According to r2SCAN+rVV10, the reaction MoOF4 → MoOF3* + F* at a full inhibitor layer of bis(dimethylamino)dimethylsilane (bound by SiMe2(NMe2)2 + H* → SiC4H12N* + C2H7N; 1.8 per nm²) on a-Al$_2$O$_3$ slab with 7.2 surface OH per nm² (1.11 nm² cell) (remark: one patch of a glass that a learned potential made; the slab has a lower form) has a net Bader charge of the reacting Al atom at the TS of 2.58 e, a net Bader charge of the reacting O atom at the TS of -1.29 e, a net Bader charge of the reacting Mo atom at the TS of 2.98 e and a net Bader charge of the reacting F atom at the TS of -0.69 e.